First-principles data

r2SCAN meta-GGA run on Ca2Zr3O8 (C2/m) finished: mass density = 4.30 g cm⁻³, formation energy ΔE_cp relative to the most competing phases = 59 meV per atom, cohesive energy of the solid = 6.95 eV/atom
r²SCAN+rVV10 run on Na2BaSi2O6 (P21) finished: mass density = 3.67 g cm⁻³, formation energy ΔE_cp relative to the most competing phases = 4 meV per atom, cohesive energy of the solid = 5.72 eV/atom
r2SCAN meta-GGA run on Cd2SnSiN4 (Pmn21) finished: mass density = 6.53 g cm⁻³, formation energy ΔE_cp relative to the most competing phases = 118 meV per atom, cohesive energy of the solid = 3.91 eV/atom
r2SCAN meta-GGA run on Ba2As2O7 (barium pyroarsenate) (P-1, no. 2) finished: mass density = 4.87 g cm⁻³, formation energy ΔE_cp relative to the most competing phases = -5 meV per atom, cohesive energy of the solid = 4.98 eV/atom
r²SCAN+rVV10 run on B82-AlZr2 finished: mass density = 5.68 g cm⁻³, formation energy ΔE_cp relative to the most competing phases = 12 meV per atom, cohesive energy of the solid = 5.63 eV/atom, density of states at the Fermi level = 0.84 per eV per atom [experimental value: AlZr2 (phase not stated): density = 5.654 g/cm³ (X-ray density)]
r²SCAN+rVV10 run on Ba6Sb3O2 (I4/mmm, no. 139) finished: mass density = 5.22 g cm⁻³, formation energy ΔE_cp relative to the most competing phases = 56 meV per atom, cohesive energy of the solid = 4.34 eV/atom, density of states at the Fermi level = 0.57 per eV per atom
r2SCAN meta-GGA run on Ga4Cu9Ba (I4/mcm, no. 140) finished: mass density = 7.94 g cm⁻³, formation energy ΔE_cp relative to the most competing phases = -4 meV per atom, cohesive energy of the solid = 3.65 eV/atom, density of states at the Fermi level = 0.45 per eV per atom
r2SCAN meta-GGA run on hexagonal dysprosium manganite (P63cm, no. 185) finished: mass density = 7.15 g cm⁻³, formation energy ΔE_cp relative to the most competing phases = -32 meV per atom
r2SCAN meta-GGA run on Ca5Zr3F22 (P21212) finished: mass density = 4.06 g cm⁻³, formation energy ΔE_cp relative to the most competing phases = -9 meV per atom, cohesive energy of the solid = 5.74 eV/atom
r2SCAN meta-GGA run on Al8Ta12C3P (R32, no. 155), spin-unpolarized finished: mass density = 11.15 g cm⁻³, cohesive energy of the solid = 6.77 eV/atom, density of states at the Fermi level = 0.383 per eV per atom
r2SCAN meta-GGA run on CuNi3 (I4/mmm, no. 139) finished: mass density = 9.29 g cm⁻³, formation energy ΔE_cp relative to the most competing phases = 41 meV per atom, cohesive energy of the solid = 4.42 eV/atom, density of states at the Fermi level = 0.84 per eV per atom
r2SCAN meta-GGA run on Pt3K2O8 (C2/m, no. 12) finished: mass density = 6.65 g cm⁻³, formation energy ΔE_cp relative to the most competing phases = 16 meV per atom, cohesive energy of the solid = 4.10 eV/atom, density of states at the Fermi level = 0.08 per eV per atom
r²SCAN+rVV10 run on CaGd2Te4 (C2/m) finished: mass density = 5.86 g cm⁻³, formation energy ΔE_cp relative to the most competing phases = 10 meV per atom, cohesive energy of the solid = 4.69 eV/atom
r2SCAN meta-GGA run on Pt2Pd2Sr2P3 (I-4m2, no. 119) finished: mass density = 8.50 g cm⁻³, formation energy ΔE_cp relative to the most competing phases = -4 meV per atom, cohesive energy of the solid = 4.74 eV/atom, density of states at the Fermi level = 0.33 per eV per atom
DFT (PBEsol) run on A-site-ordered perovskite Ru4Cu3LaO12 finished: mass density = 7.52 g cm⁻³, formation energy ΔE_cp relative to the most competing phases = 29 meV per atom, density of states at the Fermi level = 0.82 per eV per atom
r2SCAN meta-GGA run on Al6Zr10O (P-31m, no. 162) finished: mass density = 5.49 g cm⁻³, formation energy ΔE_cp relative to the most competing phases = 42 meV per atom, cohesive energy of the solid = 5.51 eV/atom, density of states at the Fermi level = 0.83 per eV per atom